Simulation summary

Ca3Y (P4/nmm), (100) surface, 9.4 Å film | HSE06 | computed band gap 0.00 eV
Au2PtY(100) surface (#139), film thickness 4.1 Å | r2SCAN | surface energy 1.33 J/m2
paraelectric PS3Sn, Se_{P}, 1 out of 8 | HISS | net spin moment of the cell 1 μB | largest spin moment on one atom 0.546 μB
MnPd3 (#194), C_{i}×, Pd-rich environment, 24 atoms per supercell | PET-OMat-S (machine-learned potential) | formation energy 1.18 eV
BaCaZn (#107) | r2SCAN | formation energy -0.13 eV/atom
Sc5Ag4Al (P4/mmm), (110) surface, 7.2 Å film | HSE06 (remark: doubtful: it includes the strain energy of another functional's geometry) | surface energy 1.30 J/m2
L12 Fe3Ga, In_{Ga}, 1 out of 8 | r2SCAN | density of states within about 0.4 eV of the Fermi level 0.474 states/eV per atom | spin polarisation near the Fermi level -44.28 % | net spin moment of the cell 58.68 μB | largest spin moment on one atom 2.630 μB
Pd2Te3 (#164) | PBEsol | formation energy -0.36 eV/atom
C2IKN2 (#12), v_{K}×, pure-element reservoirs, 24-atom supercell | r2SCAN | formation energy 5.57 eV
Ta3Nb4Mn (P4/mmm) | SevenNet-0 (machine-learned potential) | bulk modulus 197 GPa
CuMoTi (#129), Hf_{Ti}, 1 out of 8 | r2SCAN | density of states within about 0.4 eV of the Fermi level 0.519 states/eV per atom
AsSb2Te2 (#12) | rev-vdW-DF2 | volume 29.9 Å³/atom
stannite CdCu2Se4Sn (#121), Mn_{Sn}, 1 out of 4 | r2SCAN | substitution energy -0.32 eV
AgInSeTe(11-20) surface (#160), film thickness 4.4 Å | HSE06 | computed smallest direct gap 2.555 eV
MgNiSc2(110) surface (#123), film thickness 4.5 Å | HSE12s | work function 3.34 eV
CrMo2W (#123), Fe_{Cr}, 1 out of 8 | r2SCAN+rVV10 | largest spin moment on one atom 2.789 μB